MnAu8Zn6 in R-3; DFT-r2SCAN; ΔHf -0.17 eV per atom
Y3MnAlS7 in P63; DFT-r2SCAN; magnetic moment 0.00 Bohr magnetons per atom
C24H24O2S6 in P-1; r2SCAN+rVV10; elastic stiffness constant C44 5.7 GPa; elastic stiffness constant C55 9.2 GPa; elastic stiffness constant C66 6.3 GPa; elastic stiffness constant C14 -1.2 GPa; elastic stiffness constant C15 -7.9 GPa; elastic stiffness constant C16 0.0 GPa
TlAg2AuF8 in P-1; r2SCAN shifted to the HSE06 gap; RI (long-wavelength limit) 1.89; high-frequency dielectric constant ε∞ 3.57; refractive index n (λ = 589 nm) 2.05; birefringence in the long-wavelength limit 0.279; double refraction for 589 nm light 0.428; direct-transition absorption onset at α = 1 × 10⁴ cm⁻¹ 2.56 eV
CrUMoO6 in P-31c; r2SCAN+U; saturation magnetization 0.65 T
LaPtCuSi2 in I-4m2; DFT-r2SCAN; nearest-neighbour Cu–Si distance 2.46 Å; nearest-neighbour Pt–Si distance 2.46 Å; nearest-neighbour La–Si distance 3.22 Å
MgCoNiAl in F-43m; DFT-r2SCAN; Co 3d electron count per atom (filled states) 8.1; barycentre of the filled part of the Co 3d band referenced to the Fermi energy -1.70 eV; Ni 3d electron count per atom (filled states) 9.0; barycentre of the filled part of the Ni 3d band referenced to the Fermi energy -1.92 eV; Al 3p electron count per atom (filled states) 2.9; barycentre of the filled part of the Al 3p band referenced to the Fermi energy -3.31 eV
Na6SeO6 in R-3; DFT-r2SCAN; average Na Bader charge 0.85 e; average Se Bader charge 2.70 e; average O Bader charge -1.30 e
lutetium oxyselenide in P63/mmc; r2SCAN shifted to the HSE06 gap; direct-transition absorption onset at α = 1 × 10⁴ cm⁻¹ 3.97 eV; calculated blueshift of the absorption onset from the bandgap 0.99 eV; direct-transition absorption onset at α = 10 × 10⁴ cm⁻¹ 4.95 eV; absorption coefficient at 589 nm from direct transitions 0.00 per μm; theoretical maximum power conversion efficiency of a 0.5 μm thick solar cell from direct absorption 0.4 %
Ca2ZnGa3 in Fmmm; DFT-r2SCAN; calculated bandgap 0.00 eV
C7H6S5 in P-1; r2SCAN+rVV10 shifted to the HSE06 gap; calculated blueshift of the absorption onset from the bandgap 0.13 eV; direct-transition absorption onset at α = 10 × 10⁴ cm⁻¹ 2.27 eV; absorption coefficient at 589 nm from direct transitions 0.00 per μm; theoretical maximum power conversion efficiency of a 0.5 μm thick solar cell from direct absorption 15.9 %
La5YN4 in C2/m; DFT-r2SCAN; ΔHf -1.26 eV per atom
ZrTa2Ir9 in P4/mmm; DFT-r2SCAN; Zr 4d partial density of states at the Fermi level per eV per Zr atom 0.13; Ta 5d partial density of states at the Fermi level per eV per Ta atom 0.15; Ir 5d partial density of states at the Fermi level per eV per Ir atom 0.41
Hf4AuC2N in R-3m; DFT-r2SCAN (remark: metallic, and in good metals electrons carry most of the heat); K/G 1.59; compressional wave velocity 5.26 km s⁻¹; sound velocity vT (shear mode) 3.07 km s⁻¹; mean sound velocity vm 3.41 km s⁻¹; ΘD 419 K; κ_min 1.1 W/m-K
La3Pt8Sn3 in C2/m; DFT-r2SCAN; ⟨V_Bader⟩(La) 20.7 Å³; ⟨V_Bader⟩(Pt) 22.5 Å³; ⟨V_Bader⟩(Sn) 18.2 Å³
CuInTeS in I212121; r2SCAN+rVV10; K/G 2.71; compressional wave velocity 4.08 km s⁻¹; sound velocity vT (shear mode) 2.03 km s⁻¹; mean sound velocity vm 2.28 km s⁻¹; ΘD 231 K; κ_min 0.53 W/m-K
Ti3Te2Se2 in C2/m; DFT-r2SCAN; saturation magnetization 0.072 T; degree of spin polarisation at the Fermi energy -19 %
Co3Ni2Ga3 in Pm; DFT-r2SCAN; ⟨V_Bader⟩(Co) 11.5 Å³; ⟨V_Bader⟩(Ni) 12.0 Å³; ⟨V_Bader⟩(Ga) 11.8 Å³
Cr(SeO3)F in P-1; r2SCAN+U; max. atomic-sphere spin moment ms 2.40 Bohr magnetons
BaGdCl5 in C2/c; r2SCAN+rVV10; occupied Cl 3p band center relative to the valence band maximum -1.78 eV
Na6W6O19(SeO3)2 in C2; DFT-r2SCAN; electron effective mass along the b axis 3.8 m_e
MgAg3ZnAl in Cmcm; DFT-r2SCAN; incompressibility 92 GPa
Sb2Te2S in Pnma; r2SCAN + spin-orbit coupling; valence-band spin splitting 0.00 meV; valence-band linear Rashba/Dresselhaus spin-splitting coefficient 0.00 eV Å; CB spin splitting 0.00 meV; spin-splitting coefficient αCB 0.00 eV Å
LiCr2TaO6 in R3; r2SCAN+U shifted to the HSE06 gap; direct-transition absorption onset at α = 1 × 10⁴ cm⁻¹ 4.45 eV; calculated blueshift of the absorption onset from the bandgap 0.08 eV; direct-transition absorption onset at α = 10 × 10⁴ cm⁻¹ 4.65 eV; absorption coefficient at 589 nm from direct transitions 0.00 per μm; theoretical maximum power conversion efficiency of a 0.5 μm thick solar cell from direct absorption 0.0 %